PBE0 predicts that the Si_{Hf}–N_{O} center in monoclinic hafnium oxide has a (3+/2+) CTL above the VBM of 2.53 eV and a (2+/−) CTL above the VBM of 2.56 eV.
r2SCAN with HSE06 band edges gives a H_{i} center in WY6O12 in R-3 a (+/−) CTL above the VBM of 3.54 eV and a (+/−) CTL below the CBM of 1.00 eV.
r2SCAN+rVV10 with HSE06 band edges predicts that a V_{Te} center in InMg2AgTe4 in I-42m has a (2+/0) CTL above the VBM of 0.66 eV, a (2+/0) CTL below the CBM of 1.40 eV, a (0/−) CTL above the VBM of 1.76 eV and a (0/−) CTL below the CBM of 0.29 eV.
HSE06 predicts that N on O's site in Y2MoO3(SeO3)3 in P-1 (site 2i at 0.08 0.6 0.38) has a (+/0) CTL above the VBM of 1.69 eV, a (+/0) CTL below the CBM of 2.50 eV, a (0/−) CTL above the VBM of 1.99 eV and a (0/−) CTL below the CBM of 2.19 eV.